First-principles data

Within r²SCAN+rVV10, the reaction OH* + CF3COOH → O2CCF3* + H2O (surface group's replacement) on bixbyite Y2O3(111) ALD starting surface with 3.1 bridging hydroxyls (OH) per nm² (in-plane supercell area 1.94 nm²) is found to have an Y–O distance for the bond formed in the reaction, in the product of 2.40 Å.